{"formula": "NbCoGe", "sg": "F-43m", "case": "(110) surface, 14.0 Å film", "xc": "hybrid DFT (HSE06)", "computed electronic band gap [eV]": 0.35}
{"formula": "RuLa", "sg": "P63/mmc", "xc": "DFT (r2SCAN)", "near-Fermi-level density of states (DOS, window half-width ≈ 0.2 eV) [states/eV per atom]": 0.476, "Fermi velocity averaged over the Fermi surface [10⁵ m/s]": 6.384}
{"formula": "Hg4BeS5", "sg": "I-4", "xc": "SevenNet-0 (machine-learned potential)", "ΔH_f [eV atom⁻¹]": -0.28}
{"formula": "AlRuMnTi", "sg": "F-43m", "xc": "DFT (PBEsol)", "lattice parameter along the a axis [Å]": 5.973, "density ρ [g/cm³]": 7.195, "⟨d_NN⟩ [Å]": 2.586, "shortest interatomic distance [Å]": 2.586}
{"formula": "MgB4", "sg": "Pnma", "xc": "HISS", "computed largest spacing between adjacent energy levels near the Fermi level [eV]": 0.809, "computed HOMO-LUMO gap [eV]": 0.809}
{"formula": "ZrNbCAs", "sg": "P-3m1", "xc": "PET-OMat-S (machine-learned potential)", "shear modulus (VRH average) [GPa]": 109.6, "VRH Young's modulus [GPa]": 273.2, "elastic modulus C11 [GPa]": 290.3, "elastic modulus C12 [GPa]": 101.1, "elastic modulus C13 [GPa]": 129.9, "elastic modulus C33 [GPa]": 318.7}
{"formula": "AlNi6Mo", "sg": "P4/mmm", "case": "neutral Mo vacancy (V_Mo), pure-element reservoirs, 32-atom supercell", "xc": "BEEF-vdW", "remark": "doubtful: it includes the strain energy of another functional's geometry", "E_f [eV]": 0.33}
{"formula": "ZnMg2S2Se", "sg": "Cmc21", "xc": "DFT (r2SCAN)", "ΔH_f [eV atom⁻¹]": -1.38}
{"formula": "IrYLa2O7", "sg": "Ama2", "xc": "DFT (PBEsol)", "mean atomic volume [Å3/atom]": 13.6}
{"formula": "Al2Cu3Ni3", "sg": "P3m1", "case": "Sn atom occupying an Al lattice site (Sn_Al) (next to 6 Al and 6 Cu), doped with 25% tin", "xc": "PBEsol+DMFT", "maximum long-time d-shell magnetic moment in the paramagnetic phase [μ_B]": 0.397, "largest unscreened (instantaneous) d-shell local moment [μ_B]": 1.037}
{"formula": "Ge5Se5S", "sg": "Cm", "xc": "PET-OMat-S (machine-learned potential)", "mean atomic volume [Å3/atom]": 23.5}
{"formula": "GaAlSeS", "sg": "P-3m1", "case": "neutral Ga vacancy, 32-atom cell", "xc": "MVS", "remark": "doubtful: the moment doesn't fit the electron count, so bands are partly filled on this k-mesh", "total spin moment m_s of the cell [μ_B]": 0.868, "maximum spin magnetic moment on a single atom [μ_B]": 0.155}
{"formula": "SnZn3Pd4La4", "sg": "Pm", "xc": "DFT (r2SCAN)", "density ρ [g/cm³]": 8.075, "⟨d_NN⟩ [Å]": 2.801, "lattice parameter along the a axis [Å]": 7.223, "unit-cell parameter b [Å]": 4.564, "lattice constant c [Å]": 8.085, "cell angle beta (conventional cell) [°]": 90.48}
{"formula": "CdTlAsBr6", "sg": "P312", "xc": "DFT (PBEsol)", "harmonic mean of the directional hole effective masses [m₀]": 1.574, "shear modulus (VRH average) [GPa]": 6.32, "VRH Young's modulus [GPa]": 16.91, "elastic modulus C11 [GPa]": 33.55, "elastic modulus C12 [GPa]": 18.23}
{"formula": "Cu3Ni2Co3", "sg": "R3m", "case": "Mn atom occupying a Co lattice site (Mn_Co) (next to 9 Co and 3 Cu), doped with 8.33% manganese", "xc": "N12", "near-Fermi-level density of states (DOS, window half-width ≈ 0.4 eV) [states/eV per atom]": 1.076, "spin polarization near the Fermi level [%]": -35.29, "total spin moment m_s of the cell [μ_B]": 20.03, "maximum spin magnetic moment on a single atom [μ_B]": 2.580}
{"formula": "HfZr2Ga2", "sg": "P4/mbm", "case": "Zn substituting for Ga, 1 in 12", "xc": "hybrid DFT (HSE06)", "substitution energy [eV]": 1.24}
{"formula": "ordered Zr0.5Ti0.5As(11-20) slab", "sg": "P-3m1", "case": "3.7 Å thick layer", "xc": "DFT (PBEsol)", "⟨d_NN⟩ [Å]": 2.532, "film thickness (nucleus to nucleus) [Å]": 2.609, "shortest interatomic distance [Å]": 2.475}
{"formula": "inverse Heusler CoMn2Ge", "xc": "PBEsol+DMFT", "maximum long-time d-shell magnetic moment in the paramagnetic phase [μ_B]": 2.790, "largest unscreened (instantaneous) d-shell local moment [μ_B]": 3.112}
{"formula": "ordered CdSn0.5Ge0.5As2", "sg": "I-42m", "xc": "DFT-LDA", "remark": "doubtful: it includes the strain energy of another functional's geometry", "ΔH_f [eV atom⁻¹]": -0.02}
{"formula": "merenskyite (PdTe2)", "case": "Au atom occupying a Pd lattice site (Au_Pd), 1 of 9 replaced", "xc": "DFT (PBEsol)", "near-Fermi-level density of states (DOS, window half-width ≈ 0.4 eV) [states/eV per atom]": 0.470}
{"formula": "Mn2WSi", "sg": "Fm-3m", "xc": "DFT (PBEsol)", "bulk modulus [GPa]": 297}
{"formula": "Hg2MgTe3", "sg": "Imm2", "xc": "GW (G₀W₀@PBE)", "computed largest spacing between adjacent energy levels near the Fermi level [eV]": 0.599, "computed HOMO-LUMO gap [eV]": 0.599}
{"formula": "Sn2TaS3Se3", "sg": "P3m1", "xc": "OFR2", "near-Fermi-level density of states (DOS, window half-width ≈ 0.4 eV) [states/eV per atom]": 0.251}
{"formula": "ZrCa6Se8", "sg": "Fm-3m", "case": "neutral Se vacancy (V_Se) (5-fold site), pure-element reservoirs, 30-atom supercell", "xc": "DFT (r2SCAN)", "E_f [eV]": 4.80}